Calculated properties

At the a mean-field microkinetic model on rev-vdW-DF2 (worse than guessing on published processes) level, thermal ALD cycle RuCp2/purge/CH3OH/purge for Ru growth on Ru(0001) (doses: 10 Pa for 2 s then 100 Pa for 10 s, with 5 s purges) (remark: this model missed its lab check; the model has no sink for the precursor's carbon, so any that stays limits growth; no growth of Ru, with solid C favoured; that may be false, as this functional puts deposition too far uphill) shows a net Ru growth per cycle at 100 °C of 0.00 atoms/nm², a net Ru growth per cycle at 200 °C of 0.00 atoms/nm², a net Ru growth per cycle at 300 °C of 0.00 atoms/nm² and a net Ru growth per cycle at 400 °C of 0.00 atoms/nm².